Within r2SCAN on HSE06 geometries, Sn on Si's site next to interstitial H in diamond cubic Si in Fd-3m (charge 0, spin 1/2, about C3v symmetry, nucleus: Si with 4 Si at 2.34 to 2.36 Å and 1 H at 2.69 Å, 3.84 Å from the atom with the most spin, mean of 3 alike) (remark: this charge is never the stable one; sensitive to the k-mesh; rough, as it's sensitive to the k-mesh; the isotropic part lacks core polarization) is found to have an A_iso(²⁹Si) of -33.5 MHz and an anisotropic ²⁹Si hyperfine constant b (A∥ = a + 2b) of -4.43 MHz. The P_{Si}-P_{Si} complex in beta-Si3N4 (charge -1, spin 1/2, about C1 symmetry, nucleus: Si with 4 N at 1.73 to 1.75 Å, 2.88 Å from the atom with the most spin) was studied in DD-PBE0 on HSE06 geometries (remark: this charge is never the stable one; the isotropic part lacks core polarization), where its A_iso(²⁹Si) equals -29.6 MHz and its anisotropic ²⁹Si hyperfine constant b (A∥ = a + 2b) equals -2.12 MHz.